DFT results

## OH-terminated α-cristobalite SiO2(101) with 4.9 single Si-OH groups per nm², band of the Si-O stretch of OH bonded to Hf and Si (mixed with the motion of the slab's own bonds; one mode per cell) at the reacting site after the step Hf-O-H* + ZrCl4 → Hf-O-ZrCl3* + HCl (earlier: HfCl4 binds at O-H and loses Cl as HCl, then H2O replaces the grafted group's Cl with OH, releasing HCl (three times)), 1.6 nm² per periodic cell
r²SCAN+rVV10 results
remark: the product may have lower forms; less sure, as it couples to atoms that were held
share of the named motion in the band: 58 %

## H/Si(111) at 1 ML coverage (one H atop each surface Si), band of the scissor of CH2 bonded to C and N (mixed with the antisymmetric deformation of CH3 bonded to C; 2 modes per cell) at the reacting site after the step Si-H* + Hf(NEtMe)4 → Si-Hf(NEtMe)3* + HNEtMe, 1.2 nm² per periodic cell
r²SCAN+rVV10 results
remark: the product may have lower forms
share of the named motion in the band: 44 %